1. Pt2B in No. 123: DFT-r2SCAN heat of formation -0.1 eV atom⁻¹
2. Mn2Ga2Se5, sheet: BEEF-vdW (remark: not the ground state; doubtful) spin polarisation near the Fermi level 13.86 %